First-principles data

- Au$_{2}$SbTe in R$\bar{3}$m, no. 166: r²SCAN wavelength of the dip in R(λ) 520 nm, reflectance at the dip 67 %
- Ca$_{2}$MgIn$_{5}$ in I4/mmm, no. 139: r²SCAN incompressibility 43 GPa